DFT results

Crystal & Space group & Case & expt. & Theory & Calculated Eg^dir [eV] \\
\hline
ordered CdSe0.25Te0.75 & Cm & ε_biax = +2.4% in the (100) plane, all other strains zero & - & HSE06@PBE & 1.052 \\
ordered Sc0.5In0.5N & P3m1 & - & - & PW91 & 1.374 \\
Hf2O8TiZr & P-42m & (001) plane strained biaxially by -2.4% & - & GGA-PBEsol & 3.436 \\
Pb3S2Se3Sn2 & R-3m & - & - & BLYP & 0.278 \\
BeZnO2 & Pmn21 & -3% biaxial strain in the (001) plane & - & HSE06@PBE & 4.139 \\
Mg6S5Se & P3m1 & (10-10) plane strained biaxially by -1% & - & PBE0@PBE & 4.469 \\
HfO4Sn & P-4m2 & - & - & HSE & 3.402 \\
chalcopyrite AgGaS2 & I-42d & - & band gap 2.56 eV & GLLB-SC & 2.172 \\
Cd2GeO6Sn & R3 & - & - & GGA-PBE & 1.039 \\
Ga2InN3 & Immm & - & - & HSE03 & 1.567 \\
marshite (CuI) & - & (111) plane strained biaxially by +2% & unstrained CuI (zincblende, F-43m): band gap 3.1 eV & HSE & 1.972 \\
Ba2O6PbZr & Fm-3m & - & - & HSE06@PBE & 4.112 \\